Computed values

RhPdNi2Ge2 in P4mm, +0.75% axial strain in the [100] direction by DFT (PBEsol) -> DOS within ~0.2 eV of EF 0.395 states/eV per atom, strain-induced change in total energy 0.204 meV/atom, uniaxial normal stress (compression negative) 0.719 GPa
WN in P63mc, initial space group P63mc by DFT (PBEsol) -> a-axis lattice constant 5.681 angstrom, c-axis lattice parameter 5.732 angstrom, mass per unit volume 16.41 g cm⁻³, ⟨dNN⟩ 2.156 angstrom, shortest W–X distance (X any atom) 2.148 angstrom [expt.: WN (hexagonal, P-6m2): density 15940 kg/m³]